With r2SCAN meta-GGA, we obtain for Ba10 Cu3 La2 N6 O6 in Immm a volume of 21 Å³/atom. With r2SCAN+rVV10, we obtain for Al2 Cr2 O9 in P-3m1 a volume of 17 Å³/atom. Calculations on C3 N1 Ta2 W2 in Cmm2 with r2SCAN meta-GGA yield a volume of 11 Å³/atom. Calculations on Ag1 As3 O12 Pb1 Zn2 in C2/c with r2SCAN meta-GGA yield a volume of 13 Å³/atom.